Formula, Space group, Theory, ε2 at 3 eV excluding the intraband (Drude) term, ε2 at 5 eV excluding the intraband (Drude) term
Ba2 Ga3 Ge1, Fmmm, r2SCAN, 15, 8.2